Computed values

| Compound | Space group | Case | Theory | Result |
|---|---|---|---|---|
| In3WN5 (indium tungsten nitride) | P-1, #2 | - | DFT (r2SCAN) | D_calc 6.50 g cm⁻³; energy relative to competing phases 105 meV/atom; energy of cohesion 4.46 eV/atom |
| W3Sn2 intermetallic | Cmcm, #63 | nonmagnetic calculation | DFT (r2SCAN) | D_calc 12.73 g cm⁻³; energy of cohesion 5.98 eV/atom; electronic density of states at the Fermi level N(E_F) 0.424 per eV per atom |
| In2NiGeO6 | R3, #146 | - | r2SCAN+U | D_calc 6.87 g cm⁻³; energy relative to competing phases 66 meV/atom |
| MnCuGe | F-43m | - | DFT (r2SCAN) | D_calc 6.50 g cm⁻³; energy of cohesion 3.66 eV/atom; electronic density of states at the Fermi level N(E_F) 0.198 per eV per atom |